Computed values

- KBa2CrNbReO9 (P63/mmc): r2SCAN (remark: the magnetic order is undecided) maximum local moment m_max 2.32 μB, magnetisation μ0M 0.00 T, Fermi-level spin polarization magnitude 0.00 %, energy gain of the FM state over the most stable alternative spin configuration 0.0 meV per magnetic atom
- chalcopyrite silver aluminium diselenide (I-42d): r2SCAN+rVV10 bulk modulus B 62 GPa
- Lu3SnSe2 (lutetium tin selenide) (Immm): r2SCAN r2SCAN resistivity of a square wire of width 8 nm at room temperature 36.3 μΩ-cm
- Ta3WN4 (tantalum tungsten nitride) (P-6m2): r2SCAN, from the Fermi surface direction-averaged plasma frequency 4.37 eV
- MgNi2Ge (magnesium nickel germanide) (Fm-3m): PBEsol modulus of elasticity in shear 46 GPa, modulus of elasticity in tension 124 GPa
- Lu3ZrHgTl3 intermetallic (R-3m): r2SCAN average volume per atom 24.2 Å3/atom
- 3R-RhCuO2: r2SCAN+U ΔHf -0.88 eV per atom
- (10-14) ordered W0.5Mo0.5Se2 surface (P-6m2): r2SCAN+rVV10 (remark: may be polar) surface energy 1.20 J m⁻²
- HfVMo intermetallic (Imma), (011) slab: r2SCAN surface energy 2.77 J m⁻²
- InSe (indium(II) selenide) (Pnnm), temperature: 600, bands: hse06, carriers: electrons, doping: 19: AMSET without the carriers' screening of phonons (r2SCAN's bands fitted to HSE06's, with spin-orbit coupling) electron mobility at 600 K (AMSET) 76 cm²/(V s), electron drift mobility along the second-best axis at T = 600 K from AMSET 43 cm²/(V s), relative contribution of polar optical phonons to electron scattering in the pure crystal at 600 K 93 %, intrinsic electron–polar-phonon scattering rate at 600 K 96.7 per ps, AMSET carrier mobility at an n-type doping level of 10¹⁹ cm⁻³ and T = 600 K 67 cm²/(V s), n-type electrical conductivity from AMSET at a carrier density of 10¹⁹ cm⁻³ and T = 600 K 108 S/cm
- YCuO3 (yttrium copper oxide) (Pnma): r2SCAN+U+rVV10 bulk modulus B 148 GPa
- Cs3BiTe3 (cesium bismuth telluride) (Pnma): Boltzmann equation in r2SCAN+rVV10 relative coherence contribution to the lattice thermal conductivity at room temperature (BTE, r2SCAN) 35.00 %, max/min LTC anisotropy at room temperature (DFT-r2SCAN + BTE) 1.24, minimum principal component of κph(300 K) from the BTE at the r²SCAN level 0.22 W m-1 K-1, average frequency-normalised phonon linewidth at room temperature (Boltzmann transport, r2SCAN) 6.00 %, average lattice thermal conductivity at room temperature (r2SCAN+rVV10) 0.24 W m-1 K-1